DFT results

With DFT-r2SCAN, we obtain for Y₃Hf₄N₈ (R3̄m, rhombohedral) a volume of 13 Å^3/atom.
With r2SCAN+rVV10, we obtain for Be₂Ge₃As₂Te (P4̄m2, tetragonal) a volume of 21 Å^3/atom.
Calculations on V₄Mn₃Al (Im3̄m, cubic) with DFT-r2SCAN yield a volume of 14 Å^3/atom.
With DFT-PBEsol, we obtain for ScTi₅NbN₇ (R3̄m, rhombohedral) a volume of 10 Å^3/atom.
With DFT-r2SCAN, we obtain for Zr3TaC4 (Cmmm) a volume of 12 Å^3/atom.
With DFT-r2SCAN, we obtain for LaPd₁₅Bi₄ (P4/mmm, tetragonal) a volume of 18 Å^3/atom.
With revTPSS, we obtain for NiAu₈ (I4/mmm, tetragonal) a volume of 16 Å^3/atom.
With DFT-r2SCAN, we obtain for ReIr₇ (Fm3̄m, cubic) a volume of 14 Å^3/atom.
Calculations on Ag₂HgSnTeS₃ (Cm, monoclinic) with HSE06+D3 yield a volume of 25 Å^3/atom.
Calculations on VBO₄ (P3₁21, trigonal) with DFT-r2SCAN yield a volume of 12 Å^3/atom.
With DFT-r2SCAN, we obtain for MnFeAl₂ (I4/mmm, tetragonal) a volume of 13 Å^3/atom.
With DFT-r2SCAN, we obtain for NaCa₂SmS₄ (Cmmm, orthorhombic) a volume of 23 Å^3/atom.